Simulation summary

According to PBEsol, ordered Cs$_{2}$Na$_{0.5}$Li$_{0.5}$CoF$_{6}$ (R3m) has a volume of 16 Å³/atom.